DFT results

Compound & Symmetry & System & Method & Remark & Calculated minimum direct G0W0 band gap without excitonic effects [eV] \\
\hline
rhombohedral Li$_{3}$Sr$_{2}$InO$_{4}$ & R3m & gap: G0W0 & G₀W₀@r2SCAN & - & 2.76 \\
monoclinic RbTeO$_{3}$ & C2/c & gap: G0W0 & G₀W₀@r2SCAN & - & 2.32 \\
rhombohedral K$_{2}$BaMo$_{2}$O$_{8}$ & R-3m & gap: G0W0 & G₀W₀@r2SCAN & - & 7.42 \\
monoclinic Na$_{2}$CaNb$_{4}$O$_{8}$ & P2/c & - & G₀W₀@r2SCAN & - & 2.46 \\
monoclinic MgBr$_{2}$·6H$_{2}$O & C2/m & gap: G0W0 & G₀W₀@r2SCAN & - & 7.58 \\
rhombohedral BSO$_{4}$F & R3 & gap: G0W0 & G₀W₀@r2SCAN & - & 11.40 \\
tetragonal yttrium pyrogermanate & - & - & G₀W₀@r2SCAN & - & 6.74 \\
cubic calcium peroxide (CaO$_{2}$) & Pa-3 & gap: G0W0 & G₀W₀@r2SCAN & - & 7.15 \\
Bi2O2(SO4) & C2/c & gap: G0W0 & G₀W₀@r2SCAN & - & 4.72 \\
orthorhombic HfTiMoO$_{7}$ & Cmcm & gap: G0W0 & G₀W₀@r2SCAN & - & 1.83 \\
rhombohedral Rb$_{7}$Na$_{3}$Er$_{4}$GeF$_{24}$ & R3 & gap: G0W0 & G₀W₀@r2SCAN & may be a smaller cell's indirect gap; 4f levels left out & 8.99 \\
monoclinic BaPbV$_{2}$O$_{7}$ & P2$_{1}$/c & gap: G0W0 & G₀W₀@r2SCAN & - & 5.09 \\
calcite-type aluminum orthoborate & R-3c & gap: G0W0 & G₀W₀@r2SCAN & - & 9.58 \\
InPF6 & R-3 & gap: G0W0 & G₀W₀@r2SCAN & - & 8.56 \\